* TiS2 (P-3m1), point defect Mg_Ti, 1 in 9: HSE06+D3(BJ) (remark: doubtful: it includes the strain energy of another functional's geometry) substitution energy E_sub 3.5 eV
* SrYPb6 (Fm-3m), Ag substituting for Pb, 1 in 24: optB88-vdW (remark: doubtful: it includes the strain energy of another functional's geometry) substitution energy E_sub 0.3 eV
* TaCoTe2 (P21/c), P substituting for Te (5-fold site), 1 in 16: DFT-LDA (remark: doubtful: it includes the strain energy of another functional's geometry) substitution energy E_sub -0.6 eV
* YSc2Al (P4mm), point defect Pb_Al, 1 in 8: r2SCAN+rVV10 substitution energy E_sub -0.1 eV
* Ta2Si (I4/mcm), Pd substituting for Si, 1 in 8: r2SCAN+rVV10+SOC substitution energy E_sub 1.5 eV
* ZrPtSSe3, Y substituting for Zr in a sheet, 1 in 6: r2SCAN meta-GGA substitution energy E_sub 0.3 eV
* Cu2CdGeSe2Te2 (Fmm2), point defect Br_Te, 1 in 8: HSE06 hybrid DFT (remark: doubtful: a missing or small moment may come from starting with too little spin, or none) substitution energy E_sub 0.3 eV
* Y5N (R-3m), C substituting for N, 1 in 4: DFT (PBEsol) substitution energy E_sub 2.5 eV
* Cu3NiTe4 (P-43m), Bi substituting for Te, 1 in 16: r2SCAN+SOC (remark: doubtful: it includes the strain energy of another functional's geometry) substitution energy E_sub 0.8 eV
* Tl2Hg3Se4 (C2/c), point defect S_Se (site 1 of 2), 1 in 16: DFT (PBEsol) substitution energy E_sub 0.0 eV
* Zn3S2Se (P21), Al substituting for Zn (site 2 of 3), 1 in 12: SG4 substitution energy E_sub 1.2 eV
* Ge5Si (P31m), C substituting for Si, 1 in 6: DFT (PBEsol) substitution energy E_sub 1.8 eV
* Ba2CuGa3Ge4 (C222), point defect Si_Ga (4-fold site), 1 in 9: DFT (PBEsol) substitution energy E_sub 0.6 eV
* MgCdSi2P4 (I-4), point defect Zn_Cd, 1 in 4: r2SCAN meta-GGA substitution energy E_sub -0.2 eV
* Mo3Te4 (R-3), point defect Bi_Mo, 1 in 12: r2SCAN meta-GGA substitution energy E_sub 2.7 eV
* ZrAu2Al (Fm-3m), Nb substituting for Zr, 1 in 8: PET-OMAD-S (machine-learned potential) substitution energy E_sub 1.7 eV
* Hg2ZnTe3 (I-4m2), point defect P_Te (next to 4 Hg), 1 in 15: PET-OMAD-S (machine-learned potential) substitution energy E_sub 0.7 eV
* Ti4Ni2O (Fd-3m), Fe substituting for Ni, 1 in 8: DFT (PBEsol) substitution energy E_sub 0.2 eV
* Sc2Pd3Al (P-3m1), point defect In_Al, 1 in 8: r2SCAN meta-GGA substitution energy E_sub 0.3 eV
* MgBi2O6 (P42/mnm), Fe substituting for Bi, 1 in 8: r2SCAN+rVV10 substitution energy E_sub 0.4 eV
* WAs2 (C2/m), Br substituting for As (6-fold site), 1 in 24: DFT (PBEsol) (remark: doubtful: the cell isn't fully relaxed) substitution energy E_sub 2.0 eV
* Ni3Al2 (Fdd2), point defect Pd_Ni (site 1 of 2), 1 in 18: r2SCAN meta-GGA substitution energy E_sub -0.2 eV
* TiSi2 (C2/c), Be substituting for Si (12-fold site), 1 in 20: HSE06 hybrid DFT (remark: doubtful: it includes the strain energy of another functional's geometry) substitution energy E_sub -0.1 eV
* Ru2NiAgAl6 (C2), point defect Zn_Al (site 4 of 6), 1 in 18: vdW-DF (remark: doubtful: it includes the strain energy of another functional's geometry) substitution energy E_sub 0.5 eV
* TiNbCN (C2/m), W substituting for Ti (next to 5 C and 1 N), 1 in 12: HSE06 hybrid DFT (remark: doubtful: it includes the strain energy of another functional's geometry) substitution energy E_sub 2.8 eV
* MoN (P3m1), Sb substituting for Mo, 1 in 18: DFT (PBEsol) substitution energy E_sub 4.2 eV
* Mg2Sc6O (Fm-3m), point defect Ni_Mg, 1 in 8: HSE06 hybrid DFT (remark: doubtful: it includes the strain energy of another functional's geometry) substitution energy E_sub 0.0 eV
* RhCr3S6 (R-3), point defect Zn_Cr (site 2 of 2), 1 in 9: PET-OMat-S (machine-learned potential) substitution energy E_sub 1.0 eV
* Li4WO5 (P-1), point defect Pb_Li (site 2 of 5), 1 in 16: AM05 (remark: doubtful: it includes the strain energy of another functional's geometry) substitution energy E_sub 4.9 eV
* Fe11Si5 (Pm-3m), point defect Sb_Fe (next to 8 Fe), 1 in 22: DFT (PBEsol) substitution energy E_sub 2.0 eV
* Cs2CaMnF6 (Fm-3m), point defect Cl_F, 1 in 18: DFT (PBEsol) substitution energy E_sub 2.4 eV
* In2GaP2Sb (Cm), point defect Mg_In (next to 3 P and 1 Sb), 1 in 12: r2SCAN+SOC substitution energy E_sub -0.4 eV